Al2O3 film on the As-terminated In0.5Ga0.5As(001) substrate, Ga atom (bonded to 3 As at 2.41 to 2.45 Å; 3.5 Å from the defect's centre; 2.9 Å into the In0.5Ga0.5As from the interface) at an As dangling bond (backed by one As, one Ga and one In) with O in place of the As (charge 0; 1.5 Å into the In0.5Ga0.5As from the interface) in a stack
functional: HSE06
remark: one small model of the interface; the alloy is an ordered stand-in
IAO partial charge on Ga in the ground state: 0.24 e